Calculated properties

| crystal | case | theory | remark | result |
|---|---|---|---|---|
| reaction AlH2(Cp)* → AlH(Cp)* + H* on Al-terminated Ni2Al3(10-11) | - | optB88-vdW//rev-vdW-DF2 | this method puts whole depositions too far uphill; an adsorbate's ring lies on the surface, and has nearly left its metal | reaction energy with each species adsorbed separately -0.07 eV |
| the reaction CH3OH* → CH2OH* + H* on Ru(0001) precovered with 1.3 dmbd per nm² | 1.59 nm² cell, dmbd: 2,3-dimethylbutadiene | rev-vdW-DF2 | not checked against measurements | reaction energy with each species adsorbed separately -0.22 eV |
| amorphous Si₂N₂O network | reaction Si-N + HCl → Si-Cl + H-N of one molecule with one Si-N bond, for a single 1.87 Å bond selected for a low-lying final state, target Si attached to 1 O and 3 N, leaving N 3-fold coordinated by Si at 89° and 153° to the bond | PBE0-D3(BJ) on r²SCAN+rVV10 geometries | the same calculation in r2SCAN+rVV10 missed its lab check on reaction energies; a learned potential made the glass | ΔEr with respect to the isolated gas molecule and the empty glass host (exothermic if < 0) -1.46 eV |
| CH₃OH(ads) → CH₃O(ads) + H(ads) on Ti₅Si₃(0001) with mixed Si/Ti termination | - | optB88-vdW//rev-vdW-DF2 | not checked against measurements; the program warned about an electronic state | reaction energy with each species adsorbed separately -2.93 eV |